Formula  Symmetry  Case  Theory  Result
ordered Si₀.₅Ge₀.₅  I-4m2, #119  -  PET-OMat-S (machine-learned potential)  volume 17.4 Å³/atom
GeSSe  P2/m, #10  -  r2SCAN+D3(BJ)  volume 21.4 Å³/atom
TiNbSi4  F222  -2.25% biaxial strain in the (001) plane  PET-OMat-S (machine-learned potential)  energy relative to the unstrained cell 16.00 meV/atom; mean in-plane stress, positive in tension -8.047 GPa
HfTaTi₂O₈  P-4m2, #115  -  PBE  largest spin moment on one atom 0.432 μB